First-principles data

Compound & System & Theory & Remark & Result \\
\hline
aqueous [V(H2PO4)(OH)(H2O)4]⁺ & octahedral, triplet, ligand bound by 1 phosphoryl O, protonated at phosphoryl O ×2; ligand, in any protonation state: phosphate & ωB97M-V/SMD//B3LYP-D4 with no outer waters & - & ε$_{HOMO}$ -9.627 eV; lowest virtual orbital energy ε$_L$ (possibly a diffuse state) 0.043 eV; continuum solvation energy -360.3 kJ mol⁻¹; dipole moment in the center-of-mass frame 9.30 D \\
[Co(C$_6$H$_6$O$_7$)(H$_2$O)$_3$]⁺(aq) & octahedral, singlet, ligand bound by 1 alcohol OH and 2 carboxyl O, protonated at carboxyl O and coordinated alcohol O; ligand, in any protonation state: citrate & ωB97M-V/SMD//B3LYP-D4 with no outer waters & a species may have a lower form & ε$_{HOMO}$ -10.523 eV; lowest virtual orbital energy ε$_L$ (possibly a diffuse state) -0.755 eV; continuum solvation energy -451.4 kJ mol⁻¹; dipole moment in the center-of-mass frame 19.64 D \\
monoanion [WCl$_2$(OH)$_3$(H$_2$O)]⁻ in water solution & oct., spin mult. 3 & ωB97M-V/SMD//B3LYP-D4 with no outer waters & - & ε$_{HOMO}$ -7.249 eV; lowest virtual orbital energy ε$_L$ (possibly a diffuse state) 0.642 eV; continuum solvation energy -288.7 kJ mol⁻¹; dipole moment in the center-of-mass frame 9.00 D \\
[Ba(HO$_2$)(OH)(H$_2$O)$_6$] species in an aqueous medium & distorted square antiprismatic, singlet, ligand bound by 1 OH, protonated at coordinated O; ligand, in any protonation state: peroxide & ωB97M-V/SMD//B3LYP-D4 with no outer waters & - & ε$_{HOMO}$ -9.085 eV; lowest virtual orbital energy ε$_L$ (possibly a diffuse state) 0.377 eV; continuum solvation energy -180.4 kJ mol⁻¹; μ 11.52 D \\